First-principles data

Q: What does PBE0-D3(BJ)//ωB97X-D3(BJ) give for the gas-phase dissociative electron attachment e⁻ + As(iPr)3 → As(iPr)2⁻ + iPr (remark: not checked against measurements)?
A: The thermochemical threshold energy at 0 K is 1.47 eV.

Task: estimate the r²SCAN result for a defect pair of an As-on-N substitution and a Ca-on-Ga substitution in wurtzite gallium(III) nitride (net charge +3 e) (remark: such values missed their lab check).
Answer: initial-state N 1s binding-energy shift from the perfect crystal (one atom 1.6 Å from the defect's centre) 1.31 eV, initial-state N 1s binding-energy shift from the perfect crystal (one atom 1.8 Å from the defect's centre) 2.02 eV, initial-state N 1s binding-energy shift from the perfect crystal (one atom 2.3 Å from the defect's centre) -0.05 eV, initial-state N 1s binding-energy shift from the perfect crystal (one atom 3.5 Å from the defect's centre) 1.68 eV, initial-state N 1s binding-energy shift from the perfect crystal (one atom 3.6 Å from the defect's centre, the lower in value of 2 sorts there) 1.32 eV and initial-state N 1s binding-energy shift from the perfect crystal (one atom 3.6 Å from the defect's centre, the higher in value of 2 sorts there) 1.48 eV

Task: estimate the PBE0-D3(BJ)/SMD//B3LYP-D4 result for the SiF3-Ge(GeH3)3 + CH3C(O)OOH reaction in water (Si-Ge bond oxidation, cluster model of SiGe) (explicit solvation by 3 extra H2O, etchant conc. 1 M, nonconcerted oxidation, alternate mechanism to the lowest found) (remark: this method missed its lab check; ωB97M-V's barriers for Ge and SiGe are far above those from measured etch rates).
Answer: Gibbs energy barrier at 25 °C (largest rise from the reactants or any minimum reached first) 41.1 kJ/mol

Task: estimate the HSE06 at r2SCAN's lattice result for a defect pair of a C-on-O substitution and a N-on-O substitution in ordered Hf0.5Zr0.5O2 in Pc (polar orthorhombic phase, Hf/Zr in alternating (001) planes, q = +3, on a 4-fold and a 3-fold O site, C1 symmetry) (remark: the structure may be metastable in r2SCAN).
Answer: bond length C-N (at the defect) 1.300 Å

Task: estimate the HSE06 ΔSCF on r2SCAN+rVV10 geometries result for a surface Ga atom (bonded to 3 O, and to I of the adsorbate; 0.1 Å below the adsorbate-free surface's top heavy atom; one of 2 alike) beside reacted SiH2I2 (split into SiH2 (on O) and 2 × I (on Ga)) on bare β-Ga2O3(010) (coverage 0.73 per nm²) (remark: its lab check passed, but had no case like this; the surface is metastable, as it has a lower form; its calibration, in a metal, may not carry over; other products may be lower).
Answer: core-level Ga 2p3/2 binding energy (from the vacuum level of the adsorbate-free surface, calibrated to one measured line) 1123.64 eV

Q: What does DD-PBE0 on HSE06 geometries give for a defect pair of a substitutional Ga dopant and a substitutional S dopant in diamond cubic elemental silicon (charge 0, spin 1/2, about C3v symmetry, nucleus: Si with 3 Si at 2.35 Å and 1 S at 2.39 Å, with the most spin, mean of 3 alike) (remark: probably depends on the cell's size)?
A: The net spin on the atom (in its Voronoi cell) is 0.103 electrons.

Q: What does G0W0@ωB97X-D3(BJ)//ωB97X-D3(BJ) give for gaseous RuCp(allyl)(CO) (name: (allyl)(carbonyl)(cyclopentadienyl)ruthenium) (remark: not checked against measurements)?
A: The binding energy of occupied level 13 (counted from the highest, with levels of like energy grouped) is 14.9 eV, the binding energy of occupied level 14 (counted from the highest, with levels of like energy grouped) is 16.0 eV, the binding energy of occupied level 15 (counted from the highest, with levels of like energy grouped) is 17.9 eV, the binding energy of occupied level 16 (counted from the highest, with levels of like energy grouped) is 18.3 eV, the binding energy of occupied level 17 (counted from the highest, with levels of like energy grouped) is 18.4 eV and the binding energy of occupied level 18 (counted from the highest, with levels of like energy grouped) is 21.4 eV.

Q: What does binary-encounter-Bethe (BEB) theory on G0W0 levels//ωB97X-D3(BJ) give for gaseous ClF (name: chlorine monofluoride) (remark: not checked against measurements)?
A: The total electron-impact ionization cross section at 200 eV is 3.63 Å², the total electron-impact ionization cross section at 500 eV is 2.25 Å² and the total electron-impact ionization cross section at 1000 eV is 1.39 Å².

Task: estimate the DD-r2SCAN result for Ni on Ti's site in anatase TiO2 in I41/amd (net spin 1 μB at charge -1 and 2 μB at charge -2) (remark: the host also self-traps holes; such values missed their lab check).
Answer: vertical photoionization energy (hole release from charge -1) 2.84 eV

Task: estimate the r2SCAN on r2SCAN+rVV10 geometries result for the adsorbed product of the step O-InMe2* + H2O → O-InMe(OH)* + CH4 (earlier: InMe3 binds at O-H and loses Me as CH4) on hydroxylated bixbyite In2O3(111) surface with 3.4 bridging OH groups per nm² (surface coverage 0.56 nm⁻²) (remark: the product may have lower forms).
Answer: shift of the vacuum level by the adsorbate (relative to the adsorbate-free surface) 0.12 eV

Task: estimate the CCSD(T)//ωB97X-D3(BJ) result for the gas-phase dissociative electron attachment e⁻ + InF3(SMe2) → InF2(SMe2)⁻ + F (remark: not checked against measurements).
Answer: thermochemical threshold energy at 0 K 2.13 eV

Task: estimate the PW6B95-D3(BJ)//ωB97X-D3(BJ) result for the reaction of BCl3 with PH3 to form BCl2PH2 and HCl in the gas phase.
Answer: reaction enthalpy at 298 K 59.7 kJ/mol